Within DD-r²SCANH with spin-orbit coupling, sulvanite (Cu$_{3}$VS$_{4}$) is found to have a bandgap difference (lowest direct − fundamental, DD-r2SCANH) of 0.37 eV. monoclinic Cu$_{2}$ZnSiTeSe$_{3}$ (#8) was studied in DD-r²SCANH with spin-orbit coupling, where its bandgap difference (lowest direct − fundamental, DD-r2SCANH) equals 0.00 eV. Within DD-r²SCANH with spin-orbit coupling, Ag3SbSe2S2 (C2) is found to have a bandgap difference (lowest direct − fundamental, DD-r2SCANH) of 0.00 eV. ilmenite-type ZnSnO$_{3}$ was studied in DD-r²SCANH with spin-orbit coupling, where its bandgap difference (lowest direct − fundamental, DD-r2SCANH) equals 0.07 eV. Within DD-r²SCANH with spin-orbit coupling, realgar (As$_{4}$S$_{4}$) (#14) is found to have a bandgap difference (lowest direct − fundamental, DD-r2SCANH) of 0.12 eV. Within DD-r²SCANH with spin-orbit coupling, cubic Y$_{3}$In$_{5}$O$_{12}$ (#230) is found to have a bandgap difference (lowest direct − fundamental, DD-r2SCANH) of 0.00 eV. Within DD-r²SCANH with spin-orbit coupling, triclinic Cu$_{4}$P$_{3}$Se$_{4}$ (#2) is found to have a bandgap difference (lowest direct − fundamental, DD-r2SCANH) of 0.22 eV. wolframite-type MgWO$_{4}$ was studied in DD-r²SCANH with spin-orbit coupling, where its bandgap difference (lowest direct − fundamental, DD-r2SCANH) equals 0.07 eV.